{"compound": "non-crystalline In-Ga oxide of metal composition In:Ga = 1:1", "system": "O atom (neighbours Ga at 1.88 Å (which has 5 O), Ga at 2.05 Å (5 O), In at 2.10 Å (5 O), In at 2.37 Å (6 O)), sample 3, generated by quenching, no defect introduced, smeared by 1 eV, energy axis anchored to the peak position measured for ZnO", "method": "LAK with a full core hole on r2SCAN geometries", "remark": "not checked against measurements; a learned potential made the glass", "peak cross-section of the O K-edge absorption (1st of 4 peaks) [Mb]": 1.10, "peak cross-section of the O K-edge absorption (2nd of 4 peaks) [Mb]": 0.70, "peak cross-section of the O K-edge absorption (3rd of 4 peaks) [Mb]": 0.84, "peak cross-section of the O K-edge absorption (4th of 4 peaks) [Mb]": 0.44}
{"compound": "InGaZnO4 (amorphous)", "system": "O atom (neighbours Ga at 1.89 Å (which has 4 O), Zn at 1.98 Å (4 O), Zn at 2.07 Å (4 O), In at 2.24 Å (5 O); 3.23 Å from the defect) at an O vacancy (charge +2; the missing O was bonded to 1 In, 1 Ga and 1 Zn; nearest metals Zn at 2.0 Å, Ga at 2.3 Å, In at 2.5 Å, Ga at 3.1 Å and Ga at 3.3 Å), 1 eV broadening, energies calibrated against the measured ZnO peak", "method": "r2SCAN with half a core hole", "remark": "not checked against measurements; a learned potential made the glass", "peak cross-section of the O K-edge absorption (1st of 3 peaks) [Mb]": 1.24, "peak cross-section of the O K-edge absorption (2nd of 3 peaks) [Mb]": 1.22, "peak cross-section of the O K-edge absorption (3rd of 3 peaks) [Mb]": 0.59}
{"compound": "amorphous In-Zn oxide (In:Zn = 1:3)", "system": "O atom (neighbours Zn at 1.87 Å (which has 3 O), Zn at 2.06 Å (5 O), In at 2.09 Å (5 O), Zn at 2.13 Å (5 O); 2.45 Å from the defect) at an O vacancy (charge +2; the missing O was bonded to 1 In and 3 Zn; nearest metals Zn at 2.0 Å, Zn at 2.3 Å, In at 2.6 Å, Zn at 2.7 Å and Zn at 3.3 Å), 1 eV broadening, energy scale calibrated to ZnO's measured peak", "method": "LAK with a full core hole on r2SCAN geometries", "remark": "not checked against measurements; a learned potential made the glass", "peak cross-section of the O K-edge absorption (1st of 4 peaks) [Mb]": 0.97, "peak cross-section of the O K-edge absorption (2nd of 4 peaks) [Mb]": 0.57, "peak cross-section of the O K-edge absorption (3rd of 4 peaks) [Mb]": 0.63, "peak cross-section of the O K-edge absorption (4th of 4 peaks) [Mb]": 0.44}
{"compound": "amorphous In-Ga-Zn oxide (In:Ga:Zn = 1:3:6)", "system": "O atom (of a hydroxyl; neighbours Ga at 1.91 Å (which has 5 O), In at 2.23 Å (6 O), Zn at 2.24 Å (6 O); H at 0.994 Å; 0.99 Å from the defect) at interstitial H (charge +1; as a hydroxyl; nearest metals Ga at 2.3 Å, Zn at 2.5 Å, In at 2.6 Å, In at 2.9 Å and Ga at 2.9 Å), 1 eV broadening, energy scale calibrated to ZnO's measured peak", "method": "r2SCAN with half a core hole", "remark": "not checked against measurements; a learned potential made the glass", "peak cross-section of the O K-edge absorption (1st of 3 peaks) [Mb]": 0.73, "peak cross-section of the O K-edge absorption (2nd of 3 peaks) [Mb]": 1.46, "peak cross-section of the O K-edge absorption (3rd of 3 peaks) [Mb]": 0.49}
{"compound": "non-crystalline In-Ga oxide of metal composition In:Ga = 3:1", "system": "O atom (neighbours In at 2.07 Å (which has 5 O), In at 2.10 Å (5 O), In at 2.43 Å (6 O), In at 2.43 Å (6 O)), sample 3, generated by quenching, no defect introduced, smeared by 1 eV, energy axis anchored to the peak position measured for ZnO", "method": "r2SCAN with a full core hole", "remark": "not checked against measurements; a learned potential made the glass", "peak cross-section of the O K-edge absorption (1st of 4 peaks) [Mb]": 1.21, "peak cross-section of the O K-edge absorption (2nd of 4 peaks) [Mb]": 0.74, "peak cross-section of the O K-edge absorption (3rd of 4 peaks) [Mb]": 0.63, "peak cross-section of the O K-edge absorption (4th of 4 peaks) [Mb]": 0.37}
{"compound": "a-In–Ga–Zn–O with cation ratio In:Ga:Zn = 1:1:2", "system": "O atom (neighbours Zn at 1.97 Å (which has 4 O), Zn at 2.01 Å (3 O), Zn at 2.03 Å (4 O), In at 2.17 Å (6 O); 3.1 Å from the defect) at an O vacancy (charge 0; the missing O was bonded to 1 Ga and 2 Zn; nearest metals Ga at 1.5 Å, Zn at 1.6 Å, Zn at 2.0 Å, Zn at 3.5 Å and Zn at 3.6 Å), 1 eV broadening, energies calibrated against the measured ZnO peak", "method": "LAK with a full core hole on r2SCAN geometries", "remark": "not checked against measurements; a learned potential made the glass", "peak cross-section of the O K-edge absorption (1st of 3 peaks) [Mb]": 1.05, "peak cross-section of the O K-edge absorption (2nd of 3 peaks) [Mb]": 0.69, "peak cross-section of the O K-edge absorption (3rd of 3 peaks) [Mb]": 0.54}
{"compound": "amorphous In-Ga-Zn oxide (In:Ga:Zn = 3:1:1)", "system": "O atom (neighbours Ga at 1.84 Å (which has 4 O), In at 2.12 Å (5 O), In at 2.15 Å (6 O)), defect-free, quenched sample 2, 1 eV broadening, energy scale calibrated to ZnO's measured peak", "method": "r2SCAN with half a core hole", "remark": "not checked against measurements; a learned potential made the glass", "peak cross-section of the O K-edge absorption (1st of 4 peaks) [Mb]": 1.05, "peak cross-section of the O K-edge absorption (2nd of 4 peaks) [Mb]": 0.99, "peak cross-section of the O K-edge absorption (3rd of 4 peaks) [Mb]": 0.75, "peak cross-section of the O K-edge absorption (4th of 4 peaks) [Mb]": 0.51}
{"compound": "Ga2O3 (amorphous)", "system": "O atom (neighbours Ga at 1.82 Å (which has 5 O), Ga at 1.91 Å (5 O), Ga at 2.20 Å (6 O)), 1 eV broadening applied, energies calibrated with the experimental ZnO peak, for defect-free quenched realization 4 after reorganising to a lower-energy structure", "method": "LAK with a full core hole on r2SCAN geometries", "remark": "not checked against measurements; a learned potential made the glass", "peak cross-section of the O K-edge absorption (1st of 2 peaks) [Mb]": 1.31, "peak cross-section of the O K-edge absorption (2nd of 2 peaks) [Mb]": 0.56}